First-principles data

Task: estimate the HSE06 ΔSCF result for a Zr atom (bonded to 6 O at 2.03 to 2.63 Å; 4.4 Å from the defect's centre; 6.0 Å into the amorphous Hf0.5Zr0.5O2 from the interface) at interstitial H (charge +1; 4.6 Å into the amorphous Hf0.5Zr0.5O2 from the interface) in a stack of amorphous Hf0.5Zr0.5O2 on amorphous SiO2 (remark: atoms' shifts narrowly missed their lab check; one small model of the interface).
Answer: Zr 3d CLS vs. the same atom with the defect absent 0.21 eV